Calculated properties

formula & space group & theory & onset of direct absorption at 1 per μm [eV] & calculated onset above band gap [eV] & onset of direct absorption at 10 per μm [eV] & direct absorption at 589 nm [per μm] & efficiency of an ideal solar cell 0.5 μm thick by direct absorption [%] \\
\hline
C9H13ClN2O5 & No. 2 & r²SCAN+rVV10 shifted to the HSE06 gap & 4.12 & 0.06 & 4.29 & 0.00 & 0.0 \\